DFT results

Calculations on the reaction GeH3* → GeH* + H2(g) (elimination from an adsorbed fragment; the group's H leaves with one of its own H atoms) at the two atoms of one dimer (Si-GeH3 and Si-H) on otherwise H-saturated Si(001)(2×1) (2.36 nm² cell) with transition-state theory on ωB97M-V//r2SCAN+rVV10 (remark: not checked against measurements; a higher saddle may lie on the way; the surface rearranged as it relaxed) yield a log10 of k in 1/s for the activated step at a temperature of 400 °C of -0.2, a log10 of k in 1/s for the activated step at a temperature of 600 °C of 2.9, a log10 of k in 1/s for the activated step at a temperature of 800 °C of 4.8 and a log10 of k in 1/s for the activated step at a temperature of 1000 °C of 6.1.

With transition-state theory on rev-vdW-DF2//r2SCAN+rVV10, we obtain for the reaction (O)2Sn(NMe2)2* + H2O → (O)2Sn(NMe2)(OH)* + HNMe2 (co-reactant's ligand exchange; following O-H* + Sn(NMe2)4 → O-Sn(NMe2)3* + HNMe2 and then O-H* + O-Sn(NMe2)3* → (O)2Sn(NMe2)2* + HNMe2; the grafted Sn is bonded to two O of the surface) on hydroxylated (110) face of rutile SnO₂ with 4.7 terminal OH and 4.7 bridging OH per nm² (1.29 nm² cell) (remark: r2SCAN+rVV10 missed its lab check on barriers; a lower path may exist; sensitive to the slab's thickness; the products lie above the transition state; the starting fragment isn't quite the equation's) a log₁₀ of the first-order rate constant for reaction from the adsorbed state, in s⁻¹, at 300 °C of 8.9 and a log₁₀ of the first-order rate constant for reaction from the adsorbed state, in s⁻¹, at 400 °C of 9.5.

Calculations on the reaction O-InMe2* + O3 → O-InMe(CH2-OOOH)* (oxidant's insertion; following O-H* + InMe3 → O-InMe2* + CH4; the grafted In is bonded to one O and one OH of the surface) on α-cristobalite SiO2(101) with 4.9 single silanols per nm² (1.63 nm² cell) with transition-state theory on rev-vdW-DF2//r2SCAN+rVV10 (remark: not checked against measurements; an electron probably moves on adsorption; one determinant describes ozone poorly; the surface has already gained unpaired spins) yield a log₁₀ of the first-order rate constant for reaction from the adsorbed state, in s⁻¹, at 100 °C of 3.8, a log₁₀ of the first-order rate constant for reaction from the adsorbed state, in s⁻¹, at 200 °C of 5.7, a log₁₀ of the first-order rate constant for reaction from the adsorbed state, in s⁻¹, at 300 °C of 7.0 and a log₁₀ of the first-order rate constant for reaction from the adsorbed state, in s⁻¹, at 400 °C of 7.9.

With transition-state theory on rev-vdW-DF2//r2SCAN+rVV10, we obtain for the etch step *WCl4 + *Cl → WCl5(g) (the W is an adatom, and takes Cl from the terrace) on W(110) with a terrace Cl coverage of 5.3 nm⁻² (1.13 nm² cell) (remark: not checked against measurements; a higher saddle may lie on the way; the products lie above the transition state) a log10 of the rate constant of the barrier-crossing step at 25 °C, with k in s⁻¹ of 2.6, a log10 of the rate constant of the barrier-crossing step at 250 °C, with k in s⁻¹ of 6.9 and a log10 of the rate constant of the barrier-crossing step at 600 °C, with k in s⁻¹ of 9.1.